Computed values

Formula  System  Method  Remark  Result
W (110), bare  reaction Hf(MeCp)2Me(OMe) → C14H19HfO* + H* (by C-H scission; Hf(MeCp)2Me(OMe) = methoxo(methyl)bis(methylcyclopentadienyl)hafnium) at a full inhibitor layer of acetic acid (bound by AcOH → C2H3O2* + ½ H2; 7.4 per nm²), less one molecule per cell,, surface cell area 1.48 nm², p = 10 Pa  transition-state theory on r2SCAN+rVV10  not checked against measurements; a product has no bond to the surface, and might desorb; an unconfirmed saddle; with estimated vibrations  log10 of the reverse rate constant in s⁻¹ at 250 °C 1.7
bare TiN(100)  reaction [C4H9S]* + ZrCl4 → Cl* + [C4H9S]ZrCl3 at a full inhibitor layer of butanethiol (bound by BuSH → C4H9S* + ½ H2; 5.6 per nm²), 1.78 nm² cell, gas at 10 Pa  transition-state theory on rev-vdW-DF2//r2SCAN+rVV10  not checked against measurements; from a constrained structure, not a true saddle; in the adsorbed product the ligand only bridges to the surface; other bonds change too; the reference layer relaxed to a lower form; the top may be a constrained point on the way into the layer; with estimated vibrations  log10 of the reverse rate constant in s⁻¹ at 250 °C -3.1
amorphous WO3 with an OH density of 4.1 nm⁻², as a model of native W oxide  reaction O-H* + Ru(EtCp)2 → O-Ru(EtCp)* + EtCpH (Ru(EtCp)2 = bis(ethylcyclopentadienyl)ruthenium) at a full inhibitor layer of acetic acid (bound by AcOH + OH* → C2H3O2* + H2O; 3.4 per nm²), surface cell area 1.46 nm², p = 10 Pa  transition-state theory on HSE06-D3(BJ)//r2SCAN+rVV10  not checked against measurements; from a constrained structure, not a true saddle; one patch of a glass that a learned potential made; with estimated vibrations  log10 of the reverse rate constant in s⁻¹ at 250 °C -2.6
w-CoO(0001) with a bridging OH density of 5.7 × 10¹⁴ cm⁻² (Co native oxide model)  reaction O-H* + Hf(NEtMe)4 → O-Hf(NEtMe)3* + HNEtMe (Hf(NEtMe)4 = tetrakis(ethylmethylamido)hafnium), surface cell area 1.40 nm², p = 10 Pa  transition-state theory on r2SCAN+rVV10  this method missed its lab check on sticking probabilities  log10 of the reverse rate constant in s⁻¹ at 250 °C 4.2; lg of the reactive collision probability at the surface at 250 °C 0.0
clean (001) surface of C54-type TiSi2  reaction Ru(acac)2(CO)2 → Ru(acac)(CO)2* + acac* (with further changes of bonds; Ru(acac)2(CO)2 = bis(acetylacetonato)dicarbonylruthenium), surface cell area 1.57 nm², p = 10 Pa  transition-state theory on rev-vdW-DF2//r2SCAN+rVV10  this method missed its lab check on sticking probabilities; a higher saddle may lie on the way; a lower, reacted state exists; crowded by its periodic images; its electronic state is in doubt; other bonds change too; the slab has a lower form  log10 of the reverse rate constant in s⁻¹ at 250 °C 3.8
Cu (111), bare  reaction Hf(MeCp)2Me(OMe) → Hf(MeCp)2(OMe)* + Me* (Hf(MeCp)2Me(OMe) = methoxo(methyl)bis(methylcyclopentadienyl)hafnium) at a full inhibitor layer of butylphosphonic acid (bound by BuPO3H2 → PC4H10O3* + ½ H2; 5.4 per nm²), surface cell area 1.48 nm², p = 10 Pa  transition-state theory on r2SCAN+rVV10  not checked against measurements; a product has no bond to the surface, and might desorb; a surface atom is drawn up, over an unknown barrier; from a constrained structure, not a true saddle; the inhibitors move aside, over an unknown barrier; the top may be a constrained point on the way into the layer; with estimated vibrations  log10 of the reverse rate constant in s⁻¹ at 250 °C 8.7
amorphous Al2O3 (7.2 OH per nm²) with Mo(NMe2)4 chemisorbed at a surface O-H site as O-Mo(NMe2)3* after loss of one dimethylamine molecule  reaction Mo(NMe2)3* + H2 → MoH(NMe2)2* + HNMe2, surface cell area 1.11 nm², p = 10 Pa  transition-state theory on rev-vdW-DF2//r2SCAN+rVV10  not checked against measurements; a spin crossing wasn't calculated; a structure isn't fully relaxed; one patch of a glass that a learned potential made; the path was followed in a higher electronic state; the precursor's own reaction is doubtful; the slab has a lower form  log10 of the reverse rate constant in s⁻¹ at 250 °C 5.7; lg of the reactive collision probability at the surface at 250 °C -8.6
Mo (110), bare  reaction Mo(CO)6 → Mo(CO)5* + CO*, surface cell area 1.12 nm², p = 10 Pa  transition-state theory on optB88-vdW//r2SCAN+rVV10  r2SCAN+rVV10 missed its lab check on sticking probabilities; a higher saddle may lie on the way  log10 of the reverse rate constant in s⁻¹ at 250 °C 5.0; lg of the reactive collision probability at the surface at 250 °C 0.0
amorphous Si3N4 at coverages of 4.3 NH2/nm² and 4.3 NH/nm² after conversion of one N-H* site to N-MoO2Br* by MoO2Br2 with release of HBr  reaction MoO2Br* + H2 → MoHO2* + HBr, surface cell area 1.16 nm², p = 10 Pa  transition-state theory on r2SCAN+rVV10  not checked against measurements; its edge-sharing tetrahedra may be unusually reactive; one patch of a glass that a learned potential made; the adsorbed by-product has given its proton to another atom; the precursor's own reaction is doubtful; the slab has a lower form  log10 of the reverse rate constant in s⁻¹ at 250 °C 8.4; kB T² d ln k_des/dT for the gaseous product at 250 °C 0.70 eV; log10 of the attempt frequency for desorption of the volatile product in s⁻¹ at 250 °C 15.6; log10(k_des/s⁻¹) of the gaseous product at 250 °C 8.8
amorphous HfO2 with 6.7 OH/nm²  reaction O-H* + HfCp(NMe2)3 → O-Hf(C5H5)(NMe2)2* + HNMe2 (HfCp(NMe2)3 = (cyclopentadienyl)tris(dimethylamido)hafnium) at a full inhibitor layer of CF3COOH (bound by CF3COOH + OH* → C2O2F3* + H2O; 4.2 per nm²), surface cell area 1.19 nm², p = 10 Pa  transition-state theory on rev-vdW-DF2//r2SCAN+rVV10  not checked against measurements; a surface atom is drawn up, over an unknown barrier; an unconfirmed saddle; one patch of a glass that a learned potential made; with estimated vibrations  log10 of the reverse rate constant in s⁻¹ at 250 °C 5.9
amorphous SiO2 with 4.1 OH per nm²  reaction O-H* + Hf(NMe2)4 → O-Hf(NMe2)3* + HNMe2 (Hf(NMe2)4 = tetrakis(dimethylamido)hafnium) at a full inhibitor layer of (3-aminopropyl)triethoxysilane (bound by APTES + H* → SiC7H18NO2* + C2H6O; 1.4 per nm²), less one molecule per cell,, 1.45 nm² cell, gas at 10 Pa  transition-state theory on r2SCAN+rVV10  not checked against measurements; from a constrained structure, not a true saddle; one patch of a glass that a learned potential made; the slab has a lower form; with estimated vibrations  log10 of the reverse rate constant in s⁻¹ at 250 °C 3.1; lg of the reactive collision probability at the surface at 250 °C 0.0
amorphous InGaZnO4 with 6.9 OH per nm²  reaction O-H* + Ru(EtCp)2 → O-Ru(EtCp)* + EtCpH (Ru(EtCp)2 = bis(ethylcyclopentadienyl)ruthenium), 1.16 nm² cell, gas at 10 Pa  transition-state theory on HSE06-D3(BJ)//r2SCAN+rVV10  r2SCAN+rVV10 missed its lab check on sticking probabilities; one patch of a glass that a learned potential made; the slab has a lower form  log10 of the reverse rate constant in s⁻¹ at 250 °C 7.8; lg of the reactive collision probability at the surface at 250 °C -15.9
bare Ru(0001)  reaction C5H14NSi* + H2 → SiMe3(NMe2) + H* at a full inhibitor layer of (dimethylamino)trimethylsilane (bound by SiMe3(NMe2) → SiC5H14N* + ½ H2; 1.9 per nm²), 1.57 nm² cell, gas at 10 Pa  transition-state theory on rev-vdW-DF2//r2SCAN+rVV10  r2SCAN+rVV10 missed its lab check on layers' densities and losses; a barrierless path may exist  log10 of the reverse rate constant in s⁻¹ at 250 °C 8.5; lg of the reactive collision probability at the surface at 250 °C -2.3
amorphous Ta2O5 with 4.7 OH/nm²  reaction O-H* + MoO2Cl2 → O-MoO2Cl* + HCl at a full inhibitor layer of acetic acid (bound by AcOH + OH* → C2H3O2* + H2O; 3.9 per nm²), less one molecule per cell,, surface cell area 1.27 nm², p = 10 Pa  transition-state theory on r2SCAN+rVV10  not checked against measurements; from a constrained structure, not a true saddle; one patch of a glass that a learned potential made; other bonds change too; the slab has a lower form; with estimated vibrations  log10 of the reverse rate constant in s⁻¹ at 400 °C 8.8
hydroxylated monoclinic ZrO2(-111), with 4.5 bridging OH per nm²  reaction O-H* + Hf(OtBu)4 → O-Hf(OtBu)3* + tBuOH (Hf(OtBu)4 = tetrakis(tert-butoxo)hafnium), 1.33 nm² cell, gas at 10 Pa  transition-state theory on optB88-vdW//r2SCAN+rVV10  r2SCAN+rVV10 missed its lab check on sticking probabilities  log10 of the reverse rate constant in s⁻¹ at 250 °C 12.9; lg of the reactive collision probability at the surface at 250 °C 0.0
amorphous MoO3, OH coverage 4.1 nm⁻² (native MoOx model)  reaction [C2H3O2]* + Hf(NMe2)4 → NMe2* + [C2H3O2]Hf(NMe2)3* (Hf(NMe2)4 = tetrakis(dimethylamido)hafnium) at a full inhibitor layer of acetic acid (bound by AcOH + OH* → C2H3O2* + H2O; 4.1 per nm²), surface cell area 1.46 nm², p = 10 Pa  transition-state theory on rev-vdW-DF2//r2SCAN+rVV10  not checked against measurements; a lower path may exist; from a constrained structure, not a true saddle; one patch of a glass that a learned potential made; the reference layer relaxed to a lower form; with estimated vibrations  log10 of the reverse rate constant in s⁻¹ at 250 °C 12.2
Cu2O(100) with 5.6×10¹⁴ cm⁻² bridging OH (copper native oxide model)  reaction C6H6N* + H2 → aniline + H* at a full inhibitor layer of aniline (bound by aniline + OH* → C6H6N* + H2O; 4.2 per nm²), surface cell area 1.43 nm², p = 10 Pa  transition-state theory on optB88-vdW//r2SCAN+rVV10  r2SCAN+rVV10 missed its lab check on layers' densities and losses; a higher saddle may lie on the way; a lower path may exist  log10 of the reverse rate constant in s⁻¹ at 250 °C 3.9; lg of the reactive collision probability at the surface at 250 °C -17.1
AlN(0001) terminated by 75% Al-NH2 and 25% Al-NH3, following the surface step N-H(s) + MoF6 → N-MoF5(s) + HF  reaction MoF5* + H2 → MoHF4* + HF, surface cell area 1.00 nm², p = 10 Pa  transition-state theory on rev-vdW-DF2//r2SCAN+rVV10  not checked against measurements; a lower path may exist; the adsorbed by-product has given its proton to another atom; the polar slab has an unscreened field; the precursor's own reaction is doubtful; the reference surface relaxed to a lower form  log10 of the reverse rate constant in s⁻¹ at 250 °C 9.6